Compound	Symmetry	Theory	Remark	Bulk modulus [GPa]
ScHfZrTi5	Amm2	MACE-MPA-0 (machine-learned potential)	-	105
Ti2SiGe3	Pm, monoclinic	PET-OMat-S (machine-learned potential)	-	105
Al5AsP3Sb	Cm, monoclinic	PBEsol	-	75
Zr4C2TeSe	P-6m2, hexagonal	PBEsol	-	157
aluminum gallium telluride AlGaTe5	I-4, tetragonal	PET-OMat-S (machine-learned potential)	-	15
Bi3SbSe6	P21/m, monoclinic	MACE-MPA-0 (machine-learned potential)	-	21
GaAl2AsSb2	I-4m2	PET-OMAD-S+D3(BJ) (machine-learned potential)	-	60
intermetallic RuNiCu2	R3m, rhombohedral	SevenNet-0 (machine-learned potential)	-	169
intermetallic La3Co3Bi	P63/m, hexagonal	SevenNet-l3i5 (machine-learned potential)	-	52
B3AlNAs3	Amm2	MACE-MPA-0 (machine-learned potential)	-	137
intermetallic MgFe4Rh5	P4/mmm, tetragonal	r2SCAN	-	188
MgGeSbAs	I212121, orthorhombic	r2SCAN	-	51
TaNb3AsP3	C2, monoclinic	PBEsol	-	200
intermetallic PdNiAu6	I4/mmm, tetragonal	SevenNet-l3i5 (machine-learned potential)	-	133
titanium vanadium germanide TiVGe	I4/mmm, tetragonal	PBEsol	-	163
Hf5C4N	C2/m, monoclinic	PET-MAD-S 1.6 (machine-learned potential)	-	225
SrSiV2O8	P-3, trigonal	GAM	doubtful: the cell is unstable against strain in DFT	86
LaNiSiN	P4/nmm, tetragonal	PBEsol	-	151
Sc5GeSe5	C2/m	PBEsol	-	73
SrYAgSSe2	Cmcm, orthorhombic	PET-OMat-S (machine-learned potential)	-	49
Ta4Pt4AlIn3	P-43m	HSE06	-	182
Nb2Pt2Ag3Pd5	Cm	PET-MAD-S 1.6 (machine-learned potential)	-	155
intermetallic HfTa6Mo2	C2/m, monoclinic	PBEsol	-	203
Fe2CrMn	Immm	r2SCAN	doubtful	96